First-principles data

| formula | symmetry | system | method | remark | result |
|---|---|---|---|---|---|
| hexagonal Hf | P63/mmc | In diffusing by the vacancy mechanism, on Hf's site, paired with a vacancy of Hf | PBEsol on r2SCAN geometries | not checked against measurements | migration barrier within the (001) plane 0.96 eV; Em (3D), upper bound 1.00 eV; E_saddle,max (solute hops) − E_min (solute–vacancy pair) 0.96 eV; Eb(solute–vacancy), with Eb > 0 for attraction 0.08 eV |
| TiTaN2 | I41/amd | Cd migration by the vacancy mechanism, an ordered alloy, on N's site, paired with a vacancy of N | RPBE on r2SCAN geometries | not checked against measurements; activation energies built on it missed their lab check | migration energy along [010] 2.30 eV; Em (3D), upper bound 2.37 eV; E_saddle,max (solute hops) − E_min (solute–vacancy pair) 1.50 eV |